Simulation summary

| crystal | symmetry | system | method | result |
|---|---|---|---|---|
| ScLuO3 | P3m1 | +2.4% biaxial strain in the (0001) plane | SevenNet-0 (machine-learned potential) | energy relative to the unstrained cell 11.11 meV/atom; mean in-plane stress, positive in tension 6.043 GPa |
| orthorhombic SrBiO₂I | Cmcm | (010) in-plane biaxial strain of +1% | SevenNet-0 (machine-learned potential) | energy relative to the unstrained cell 1.425 meV/atom; mean in-plane stress, positive in tension 0.932 GPa |
| Fe3NiB2 | Fmm2 | -3% uniaxial strain along [001], other dimensions held | MACE-MPA-0 (machine-learned potential) | energy relative to the unstrained cell 11.31 meV/atom; uniaxial stress, positive in tension -13.87 GPa |
| Pb2SnSe2Te | I4mm | -2.25% uniaxial strain along [100], other dimensions held | GGA-PBEsol | energy relative to the unstrained cell 4.191 meV/atom; uniaxial stress, positive in tension -2.022 GPa |